compound & case & theory & remark & result \\
\hline
amorphous In-Ga-Zn oxide (In:Ga:Zn = 3:1:2) & In atom (bonded to 5 O; 3.35 Å from the defect) at an O vacancy holding one H (charge +1; as H on metal; the missing O was bonded to 3 In; nearest metals In at 2.0 Å, In at 2.3 Å, In at 2.5 Å, Zn at 3.6 Å and In at 3.7 Å) & r²SCAN & not checked against measurements; a learned potential made the glass; without the cell's charged background, about 0.2 eV higher per unit of positive charge; with the core hole its sign may differ & initial-state In 1s binding-energy shift (relative to its element's mean in the defect-free film) 0.20 eV; initial-state In 1s binding-energy shift (relative to the same atom without the defect) 0.21 eV \\
hydroxylated bixbyite Y2O3(111), with 3.1 bridging OH per nm², after replacing 3.1 OH per nm² by Cl & removal of one surface atom as YCl3(g), 1.94 nm² cell & r2SCAN+rVV10 & not checked against measurements; an upper bound & removal energy (at the easiest site found, with any ligands taken from the surface) 8.80 eV \\
AlN(0001) surface with 3/4 of the topmost Al atoms terminated by NH2 and the remaining 1/4 by NH3 & reacted F2 (split into HF (with H from the slab, with no bond to the surface) and F (on Al)), surface concentration Γ = 1.00 nm⁻² & r2SCAN on r2SCAN+rVV10 geometries & the slab has an unscreened polarization field; other products may be lower & shift of the vacuum level by the adsorbate (relative to the adsorbate-free surface) 0.76 eV \\
amorphous Al2O3 with 7.2×10¹⁴ OH/cm² & reaction C4H12NSi* + H2O → C4H13NOSi + H* at a full inhibitor layer of bis(dimethylamino)dimethylsilane (bound by SiMe2(NMe2)2 + H* → SiC4H12N* + C2H7N; 1.8 per nm²), 1.11 nm² periodic slab, gas held at 10 Pa & transition-state theory on HSE06-D3(BJ)//r2SCAN+rVV10 & r2SCAN+rVV10 missed its lab check on layers' densities and losses; a higher saddle may lie on the way; one patch of a glass that a learned potential made; the slab has a lower form; with estimated vibrations & log10 of the rate constant of the reaction from the adsorbed state in s⁻¹ (250 °C) -5.5 \\
amorphous In-Ga-Zn oxide (In:Ga:Zn = 1:1:4) & Zn atom (neighbours O at 1.93, 1.93 and 2.03 Å; H at 1.66 Å; nearest metal Zn at 2.92 Å; 1.66 Å from the defect) at an O vacancy holding two H (charge 0; as two H on metals; the missing O was bonded to 4 Zn; nearest metals Zn at 1.9 Å, Zn at 2.0 Å, Zn at 2.1 Å, Zn at 2.1 Å and Zn at 3.7 Å) & r2SCAN ΔSCF & not checked against measurements; a learned potential made the glass; includes a lasting rearrangement of the glass & core-level Zn 2p binding-energy shift (relative to its element's mean in the defect-free film) -0.01 eV \\
gas-phase dissociation TiCl3(NHtBu)⁻ → TiCl3⁻ + NHtBu & - & ωB97M-V//ωB97X-D3(BJ) & not checked against measurements & dissociation energy at 0 K 3.38 eV \\
ZrO2 in the amorphous state & reaction Zr-O + H2 → Zr-H + H-O of one molecule with one Zr-O bond, representative scissile bond of 2.02 Å, attacked Zr center 7-fold coordinated by O, departing O 3-fold by Zr, angled 107° and 145° from that bond & transition-state theory on r2SCAN+rVV10 & not checked against measurements; a learned potential made the glass; other bonds change too; may be several orders of magnitude too high; the search is unsure in glasses with a metal; includes the molecule's move from another atom, where it may react more easily; the attacked bond doesn't fully break; no tunnelling or back reaction & log10 of the rate constant in s⁻¹ (once the molecule is beside the bond, 25 °C) -11.7 \\
pristine Ru(0001) & reaction [C6H5N]H* + Ru(EtCp)(NC4H4) → [C6H5N]Ru(NC4H4)* + EtCpH (Ru(EtCp)(NC4H4) = (ethylcyclopentadienyl)(pyrrolyl)ruthenium) at a full inhibitor layer of aniline (bound by aniline → C6H6N* + ½ H2; 1.9 per nm²), supercell area of 1.57 nm² & r2SCAN+rVV10 & other bonds change too & reacting H-C distance at the transition state 1.30 Å; reacting Ru-N distance at the transition state 1.98 Å; reacting N-H distance at the transition state 1.41 Å; reacting Ru-C distance at the transition state (shortest of 5) 2.27 Å; reacting Ru-C distance at the transition state (longest of 5) 3.34 Å \\
InGaZnO4 in the amorphous state & In atom (bonded to 6 O; 3.96 Å from the defect) at an O vacancy (charge 0; the missing O was bonded to 2 Ga and 1 Zn; nearest metals Ga at 1.6 Å, Ga at 1.6 Å, Zn at 2.0 Å, Zn at 3.8 Å and In at 3.8 Å) & LAK on r2SCAN geometries & such values missed their lab check, which had only other elements; a learned potential made the glass & quadrupole coupling C_Q of ¹¹⁵In -260 MHz \\
hydrogen-terminated Si(001) 2×1 surface & loss peak (mostly the Ge-H stretch of GeH2 bonded to two Si; the higher in wavenumber of 2 such) in the infrared difference spectrum (after less before, reacting groups only, field normal to the surface, 20 cm-1 line width) of the step H* + H* → H2(g) (with one atom from each of two neighbouring top atoms that aren't dimerised (SiH-H and GeH-H); each site atom also has an outer H), simulation cell of 2.4 nm² & r2SCAN+rVV10 & the product may have lower forms & harmonic wavenumber 2122 cm-1 \\
a-SiO2 with OH coverage of 4.1 nm⁻² & surface O atom (bonded to Si, and to Si of the adsorbate; 0.4 Å below the adsorbate-free surface's top heavy atom) beside the adsorbed product of the step O-H* + SiH(NMe2)3 → O-SiH(NMe2)2* + HNMe2, surface concentration Γ = 0.69 nm⁻² & r2SCAN on r2SCAN+rVV10 geometries & one small patch, and a learned potential made the glass; the surface is metastable, as it has a lower form; the product may have lower forms & Bader charge of O (ground state) -1.62 e; Bader charge of O (with the core hole, counting its charge) -0.90 e \\
gaseous SiEtCl3 & - & PBE0-D3(BJ) & - & Si-C distance (centre to ligand) 1.848 Å; Si-Cl distance (centre to ligand) 2.042 Å; intrinsic atomic orbital charge on the central Si 1.15 e; Bader charge on the central Si 2.90 e \\